| formula | case | theory | remark | result |
|---|---|---|---|---|
| amorphous SiO2 with an OH coverage of 4.1 nm⁻² | etch step (*O)2Si(OH)2 + H2O(g) + H2O(g) → (*O)Si(OH)3 + *OH + H2O(g) (H2O breaking the Si-O back bond, with a second H2O as the proton's relay), site with one Si atom initially bonded to four O atoms (1.60, 1.63, 1.64, 1.64 Å), 1.45 nm² surface cell | transition-state theory on ωB97M-V//r²SCAN+rVV10 | r2SCAN+rVV10 missed its lab check on barriers; a higher saddle may lie on the way; one patch of a glass that a learned potential made; one site of one small amorphous model; the surface is metastable, as it has a lower form | base-10 logarithm of the forward rate constant in s⁻¹ at 25 °C, with the adsorbed state as the initial state -10.3; base-10 logarithm of the forward rate constant in s⁻¹ at 250 °C, with the adsorbed state as the initial state -1.7; base-10 logarithm of the forward rate constant in s⁻¹ at 600 °C, with the adsorbed state as the initial state 2.7 |
| P21/c monoclinic phase of Hf0.5Zr0.5O2 with Ca dopants at 3.12% of cation sites and charge-neutralizing O vacancies at 1.56% of sites | σ = 0, single SQS configuration, Zr16Hf15CaO63 | r²SCAN+rVV10 | not checked against measurements | average high-frequency dielectric constant ε_∞ 4.67 |